First-principles data

r²SCAN predicts that CuAl2O4 [Cm] has a heat of formation of -2.52 eV/atom. Measurements on CuAl2O4 (Fd-3m) find a formation enthalpy of -1823 kJ/mol (298 K).

r2SCAN+rVV10 predicts that C12H12O4 [C2/m, monoclinic] has an energy spacing of the two uppermost valence bands of 0.14 eV.

r²SCAN gives Sc2CoPt [P4/mmm] a width of the photon-energy range with hyperbolic dispersion of 0.00 eV and a mean interband ε″ (800–2500 nm) of 15.

r2SCAN+rVV10 gives SnGe7Te8 [R3m] an average partial charge on tin by Bader partitioning of 0.66 e, an average partial charge on germanium by Bader partitioning of 0.40 e and an average partial charge on tellurium by Bader partitioning of -0.43 e.

r²SCAN predicts that chalcopyrite zinc silicon diarsenide has a m* of holes parallel to the (001) plane of 0.40 m_0 and an effective hole mass along the crystallographic c axis of 0.29 m_0.

r2SCAN+U gives FrGdMo2O8 [P2/c, monoclinic] a Gd 5d PDOS per atom integrated over occupied states of 1.1, a VBM-referenced center of mass of the occupied Gd 5d partial DOS of -2.85 eV, a Gd 4f PDOS per atom integrated over occupied states of 7.1, a VBM-referenced center of mass of the occupied Gd 4f partial DOS of -2.12 eV, a Mo 4d PDOS per atom integrated over occupied states of 3.4 and a VBM-referenced center of mass of the occupied Mo 4d partial DOS of -3.64 eV.

r²SCAN gives YZn2In2 [I4/mmm] a ⟨V_Bader⟩(Y) of 18.4 Å³, a ⟨V_Bader⟩(Zn) of 19.7 Å³ and a ⟨V_Bader⟩(In) of 23.9 Å³.

r²SCAN gives MgRuNbO6 [P42nm, tetragonal] a calculated min. direct gap of 1.19 eV.

r2SCAN+rVV10 gives Ca4P [Pm-3m, cubic] a μ_0M of 0.066 T and an electron spin polarisation at ε_F of -76 %.

r2SCAN+rVV10 predicts that La4SbTe3 [I4/mmm, tetragonal] has an average partial charge on lanthanum by Bader partitioning of 1.52 e, an average partial charge on antimony by Bader partitioning of -1.74 e and an average partial charge on tellurium by Bader partitioning of -1.45 e.

r²SCAN predicts that orthorhombic copper germanium selenide [Imm2, orthorhombic] has a CIELAB lightness L* of 60, a CIELAB red-green coordinate a* of -3, a CIE b* of -1 and a CIELAB chroma C* of 4.

r2SCAN+rVV10 gives antimony-121 Mössbauer spectra of Na2BiSbSe4 [I-4m2, tetragonal] a Sb isomer shift δ (vs. InSb) of -6.77 mm/s, a quadrupole coupling eQV_zz at the Sb site of 0.04 mm/s, a zz component of the Sb electric-field-gradient tensor in its principal axis system of -0.101 ×10²¹ V/m² and an asymmetry parameter of the electric field gradient at Sb of 0.00.

r²SCAN predicts that fluorite-type iron disilicide has an elastic shear modulus of 36.5 GPa, a Young's modulus of 101 GPa, a Poisson's ratio of 0.39, a density of 4.80 g/cm³, a bulk modulus −V(∂P/∂V) of 150 GPa and a universal anisotropy factor A_U of 0.93. In the lab, FeSi2 (Cmce) shows a Young's modulus of 205 GPa and a bulk modulus of 243.5 GPa. In the lab, FeSi2 (β, orthorhombic, Cmce) shows a density of 4.93 g/cm³ (X-ray).

HSE gives Rb2ZrW3O12 [R-3m, rhombohedral] a calculated band gap of 3.96 eV.

r2SCAN+rVV10 predicts that CaLaP [I4/mmm, tetragonal] has a magnetic moment per atom of 0.00 Bohr magnetons per atom.

r2SCAN+rVV10 gives Ag4Sn3Te8 [R-3m, rhombohedral] a ρλ along the worst axis of 52.4 ×10⁻¹⁶ Ω m².